First-principles data

| Formula | Symmetry | Case | Method | Remark | Substitutional energy [eV] |
|---|---|---|---|---|---|
| WMoPt₂ | Pmm2, #25 | substitutional manganese impurity at the molybdenum site, 1 out of 8 | PET-OMat-S (machine-learned potential) | - | 0.17 |
| CuAlCr₄S₈ | I4̄m2, #119 | substitutional manganese impurity at the chromium site, 1 out of 8 | GGA-PBE | - | 0.57 |
| Cd₄Hg₂SSe₅ | P3m1, #156 | substitutional chlorine impurity at the selenium site (site 5 of 5), 1 out of 15 | GGA-PBE | doubtful: it includes the strain energy of another functional's geometry | -0.26 |
| GeSi₆ | Cm, #8 | substitutional carbon impurity at the germanium site (site 2 of 2), 1 out of 6 | RPBE | doubtful: it includes the strain energy of another functional's geometry | 1.09 |
| HfTaNbC₃ | I4mm, #107 | substitutional tungsten impurity at the niobium site, 1 out of 5 | RPBE | doubtful: it includes the strain energy of another functional's geometry | 1.62 |
| Zr₂Rh₄AlPb | R3̄m, #166 | substitutional tantalum impurity at the zirconium site, 1 out of 8 | GGA-PBEsol | - | 1.00 |
| RuCuAl4 | P4/nmm | Mn substituting for Ru, 1 in 4 | MACE-MPA-0 (machine-learned potential) | - | 1.49 |
| Sn₂S₃Se | Ima2, #46 | substitutional antimony impurity at the tin site (next to 5 S and 1 Se), 1 out of 8 | WC | doubtful: it includes the strain energy of another functional's geometry | 0.90 |
| indium arsenide (InAs) | - | substitutional germanium impurity at the arsenic site, 1 out of 16 | GGA-PBEsol | doubtful: it includes the strain energy of another functional's geometry | 1.11 |
| Zn₂Sn₃O₈ | P6₃mc, #186 | substitutional bismuth impurity at the zinc site (6-fold site), 1 out of 4 | GGA-PBE | doubtful | 1.28 |
| Ti₂CO | R3̄m, #166 | substitutional phosphorus impurity at the carbon site, 1 out of 7 | GGA-PBEsol | - | 2.01 |
| stannite copper cadmium tin selenide | - | substitutional gallium impurity at the tin site, 1 out of 4 | r2SCAN meta-GGA | - | -0.59 |
| Cd2SeTe | P3m1 | As substituting for Se, 1 in 9 | r2SCAN meta-GGA | - | 1.98 |
| rock-salt hafnium nitride | - | substitutional carbon impurity at the nitrogen site, 1 out of 16 | MACE-MPA-0 (machine-learned potential) | - | 1.09 |
| HfZrGe₂O₈ | I4̄, #82 | substitutional silicon impurity at the germanium site (site 2 of 2), 1 out of 4 | PET-OMat-S (machine-learned potential) | - | -2.98 |
| B20 cobalt monogermanide | P2₁3, #198 | substitutional ruthenium impurity at the cobalt site, 1 out of 16 | PET-OMat-S (machine-learned potential) | - | 0.02 |
| ZrSeTe | P3̄m1, #164 | substitutional chlorine impurity at the selenium site, 1 out of 8 | PBE+D3(BJ) | - | -0.50 |
| ZnSiAsBi | R3m, #160 | substitutional phosphorus impurity at the arsenic site, 1 out of 7 | GGA-PBE | - | -0.22 |
| Mo₂SeTe₃ | P3m1, #156 | substitutional antimony impurity at the tellurium site (site 3 of 3), 1 out of 12 | PET-OMat-S (machine-learned potential) | doubtful: it includes the strain energy of another functional's geometry | 0.89 |
| WMo2S3Se3 | Cm | Sb substituting for Se (next to 3 Mo), 1 in 9 | PBE+D3(BJ) | - | 1.82 |
| Ga4Al2P3As3 | P3m1 | Ge substituting for P (site 3 of 3), 1 in 9 | GGA-PBEsol | - | 1.56 |
| VO | I4/mmm | Fe substituting for V, 1 in 16 | GGA-PBE | - | 1.14 |
| Sn₃GeO₈ | Immm, #71 | substitutional gallium impurity at the tin site (site 2 of 2), 1 out of 6 | revPBE+D3(BJ) | doubtful: it includes the strain energy of another functional's geometry | 1.19 |
| SiGe | P6₃mc, #186 | substitutional antimony impurity at the germanium site (site 1 of 2), 1 out of 16 | MACE-MPA-0 (machine-learned potential) | - | 0.56 |
| half-Heusler LuNiSb | F-43m | Hf substituting for Lu, 1 in 8 | PET-OMat-S (machine-learned potential) | - | 0.70 |
| Ge₃Si₃N₈ | P6̄, #174 | substitutional gallium impurity at the germanium site, 1 out of 6 | PET-OMat-S (machine-learned potential) | - | 0.54 |
| TiW₇ | P2/m, #10 | substitutional vanadium impurity at the titanium site, 1 out of 4 | PET-MAD-S 1.6 (machine-learned potential) | - | 0.08 |
| TaW2Mo2N5 | P-6m2 | Nb substituting for W, 1 in 8 | MACE-MPA-0 (machine-learned potential) | - | -1.48 |
| Co3S4 | I41/amd | Al substituting for Co (6-fold site), 1 in 12 | GGA-PBEsol | doubtful: the cells may differ in a second way, such as a distortion that only some of them made, so their differences needn't come from the stated change | -0.48 |
| SrCuSb | P6₃/mmc, #194 | substitutional tin impurity at the antimony site, 1 out of 8 | TPSS | doubtful: it includes the strain energy of another functional's geometry | 0.81 |
| Cs₂LiInCl₄ | P4mm, #99 | substitutional tellurium impurity at the chlorine site (next to 1 Li), 1 out of 16 | PET-OMat-S (machine-learned potential) | - | 3.66 |
| boron phosphide (BP) | - | substitutional aluminum impurity at the boron site in a sheet, 1 out of 16 | optB86b-vdW | doubtful: it includes the strain energy of another functional's geometry | 1.08 |